DFT results

With GW (G₀W₀@HSE06), we obtain for ordered Cs0.5Rb0.5CaBi in P4mm, No. 99 a theoretical bandgap of 2.11 eV.